First-principles data

loss of neutral SH on electron ionization of gas-phase Bi(SH) to leave Bi⁺ and 2 free electrons by ωB97M-V//ωB97X-D3(BJ) (remark: not checked against measurements; an atom's spin-orbit lowering may be too small) → thermochemical threshold Eth(0 K) 9.52 eV
a-InGaZnO (In:Ga:Zn = 1:3:6), O atom (bonded to 1 In, 1 Ga and 1 Zn; to 1 In, 1 Ga and 2 Zn without the defect; 1.62 Å from the defect) at interstitial H (charge -1; as a hydroxyl; nearest metals Zn at 2.4 Å, Zn at 2.4 Å, Zn at 2.6 Å, Ga at 2.7 Å and Ga at 2.8 Å) by DFT (r2SCAN) (remark: not checked against measurements; a learned potential made the glass; metals trap two of the electrons, and in HSE06 such forms are almost never as stable as charge +1; includes a lasting rearrangement of the glass; without the cell's charged background, about 0.2 eV higher per unit of positive charge; with the core hole its sign may differ) → initial-state O 1s core-level binding energy shift relative to the O average in the defect-free film 0.04 eV, defect-induced initial-state shift in the O 1s binding energy of the same atom -0.52 eV